First-principles data

Compound	Space group	Functional	Result
tetragonal Ca3ScSn12	P4/mmm, No. 123	r2SCAN meta-GGA	mean Bader charge on calcium atoms 1.33 e; mean Bader charge on scandium atoms 1.44 e; mean Bader charge on tin atoms -0.45 e
trigonal LiBaPO4	P31c, No. 159	r2SCAN meta-GGA	mean Bader charge on lithium atoms 0.90 e; mean Bader charge on barium atoms 1.68 e; mean Bader charge on phosphorus atoms 3.86 e; mean Bader charge on oxygen atoms -1.61 e
tetragonal Ti5WFe4	P4/mmm, No. 123	r2SCAN meta-GGA	ΔH_f -0.14 eV/atom
tetragonal HfPd14In	P4/mmm, No. 123	r2SCAN meta-GGA	avg. Im ε_inter for λ from 800 to 2500 nm 46